r2SCAN ΔSCF predicts that the nearest metal to an H on metal at an O vacancy holding two H (charge 0) in low-density amorphous InGaZnO4 (4.75 g/cm³) (remark: not checked against measurements; a learned potential made the glass; some sites include a lasting rearrangement of the glass) has a Ga 2p core-level shift (CLS) averaged over 8 Ga sites and referenced to the mean Ga binding energy in the defect-free film of 0.01 eV, a lowest Ga 2p chemical shift from the mean gallium binding energy in the defect-free film (8 sites where the atom is gallium) of -0.24 eV, a highest Ga 2p core-level shift among 8 Ga sites, relative to the mean Ga 2p binding energy of the defect-free film of 0.29 eV, a Ga 2p XPS BE shift variability between sites where the probed atom is Ga (1 SD, n = 8) of 0.18 eV, an In 3d core-level shift (CLS) averaged over 6 In sites and referenced to the mean In binding energy in the defect-free film of 0.13 eV and a lowest In 3d chemical shift from the mean indium binding energy in the defect-free film (6 sites where the atom is indium) of -0.12 eV.
r2SCAN ΔSCF predicts that a Ga atom (neighbours O at 1.81, 1.82, 1.82 and 1.90 Å; nearest metal Ga at 2.67 Å; 2.28 Å from the defect) at interstitial H (charge +1; as a hydroxyl; nearest metals Ga at 2.3 Å, In at 2.6 Å, Ga at 2.7 Å, In at 2.9 Å and In at 2.9 Å) in amorphous In-Ga mixed oxide with a molar In-to-Ga ratio of 1:5 (remark: not checked against measurements; a learned potential made the glass; without the cell's charged background, about 0.2 eV higher per unit of positive charge) has a Ga 2p chemical shift in binding energy, referenced to the average of all Ga sites in the defect-free film of 0.37 eV.